The (100) facet of tetragonal indium gallium antimonide (In$_{3}$Ga$_{2}$Sb$_{5}$) (space group I$\bar{4}$m2, tetragonal) (6.7 Å slab) was studied in DFT-LDA (remark: doubtful: it includes the strain energy of another functional's geometry), where its specific surface energy equals 0.6 J m⁻².
Within GGA-PBEsol, a (11$\bar{2}$0)-oriented trigonal Hf$_{2}$TiSiC$_{4}$ surface (space group P3m1, trigonal) (5.1 Å slab) is found to have a specific surface energy of 1.9 J m⁻².
Within EAM (force field), the (110) surface of Ti3MoCu2 (space group P4/mmm) (8.9 Å film) is found to have a specific surface energy of 1.6 J m⁻².
The (100) facet of orthorhombic Co$_{2}$NiAgAl$_{4}$ intermetallic (space group Cmmm, orthorhombic) (12.1 Å slab) was studied in HSE (remark: doubtful: it includes the strain energy of another functional's geometry), where its specific surface energy equals 1.8 J m⁻².
The (10$\bar{1}$0) facet of hexagonal Pt$_{3}$Pd intermetallic (space group P6$_{3}$/mmc, hexagonal) (9.4 Å slab) was studied in MACE-MPA-0 (machine-learned potential), where its specific surface energy equals 1.4 J m⁻².
The (110) facet of tetragonal Ti$_{2}$CrAg intermetallic (space group P4/mmm, tetragonal) (6.4 Å slab) was studied in MS0 (remark: doubtful: it includes the strain energy of another functional's geometry), where its specific surface energy equals 2.2 J m⁻².
The (110) facet of tetragonal Mg$_{3}$RhCu$_{2}$ intermetallic (space group P4/mmm, tetragonal) (8.9 Å slab) was studied in HSE (remark: doubtful: it includes the strain energy of another functional's geometry), where its specific surface energy equals 1.3 J m⁻².
Within HSE, the (010) facet of orthorhombic Ir$_{2}$Pt intermetallic (space group Cmcm, orthorhombic) (11.6 Å slab) (remark: doubtful: it includes the strain energy of another functional's geometry) is found to have a specific surface energy of 2.4 J m⁻².
Within PET-OMat-S (machine-learned potential), the (001) facet of tetragonal vanadium niobium oxide (VNbO$_{4}$) (space group I4$_{1}$/a, tetragonal) (7.6 Å slab) (remark: doubtful: the cells may differ in a second way, such as a distortion that only some of them made, so their differences needn't come from the stated change) is found to have a specific surface energy of 0.6 J m⁻².
The (010) facet of monoclinic rubidium potassium nitride (RbKN$_{4}$) (space group C2/m, monoclinic) (4.4 Å slab) was studied in SOGGA (remark: doubtful: it includes the strain energy of another functional's geometry), where its specific surface energy equals 0.3 J m⁻².
The (11$\bar{2}$0) facet of rhombohedral RuIr$_{3}$ intermetallic (space group R$\bar{3}$m, rhombohedral) (8.1 Å slab) was studied in DFT-LDA (remark: doubtful: it includes the strain energy of another functional's geometry), where its specific surface energy equals 4.0 J m⁻².
a (101)-oriented tetragonal Rb$_{2}$TeAt$_{6}$ surface (space group I4/m, tetragonal) (13.5 Å slab) was studied in GGA-PBEsol, where its specific surface energy equals 0.1 J m⁻².
Within HSE, a (010)-oriented orthorhombic MnBiSe$_{2}$Br surface (space group Pnma, orthorhombic) (8.0 Å slab) (remark: not the ground state) is found to have a specific surface energy of 0.3 J m⁻².
The (100) surface of Ca2RhF8 (space group C2/m) (9.0 Å film) was studied in SevenNet-l3i5 (machine-learned potential), where its specific surface energy equals 0.4 J m⁻².
The (100) facet of tetragonal scandium niobium silicide (ScNbSi) (space group P4/nmm, tetragonal) (7.7 Å slab) was studied in r²SCAN, where its specific surface energy equals 2.0 J m⁻².
Within r²SCAN, a (010)-oriented monoclinic double perovskite Sr$_{2}$ScNbO$_{6}$ surface (11.4 Å slab) is found to have a specific surface energy of 1.3 J m⁻².
Within SCAN, a (110)-oriented orthorhombic InAlAsSb surface (space group Pmn2$_{1}$, orthorhombic) (11.2 Å slab) (remark: doubtful: it includes the strain energy of another functional's geometry) is found to have a specific surface energy of 0.5 J m⁻².
Within r²SCAN+SOC, the (110) facet of monoclinic LaAgCu intermetallic (space group C2/m, monoclinic) (7.7 Å slab) (remark: doubtful: it includes the strain energy of another functional's geometry) is found to have a specific surface energy of 1.2 J m⁻².
The (110) surface of In3P2Sb (space group Cmc21) (4.2 Å film) was studied in GGA-PBEsol, where its specific surface energy equals 0.4 J m⁻².
The (110) surface of Ta2NbWC4 (space group P4mm) (11.1 Å film) was studied in PET-OMAD-S (machine-learned potential), where its specific surface energy equals 1.4 J m⁻².
The (10-10) surface of RaSr2S3 (space group P-3m1) (11.3 Å film) was studied in r²SCAN+SOC (remark: doubtful: it includes the strain energy of another functional's geometry), where its specific surface energy equals 1.1 J m⁻².
The (111) surface of Sc6Al2O (space group Fm-3m) (10.1 Å film) was studied in r²SCAN, where its specific surface energy equals 1.4 J m⁻².
Within r²SCAN, the (010) facet of orthorhombic niobium cobalt boride (NbCo$_{2}$B$_{2}$) (space group Cmc2$_{1}$, orthorhombic) (9.5 Å slab) is found to have a specific surface energy of 3.3 J m⁻².
a (110)-oriented tetragonal Ga$_{2}$GeS surface (space group I$\bar{4}$2d, tetragonal) (7.9 Å slab) was studied in PBEsol+D3 (remark: doubtful: it includes the strain energy of another functional's geometry), where its specific surface energy equals 0.8 J m⁻².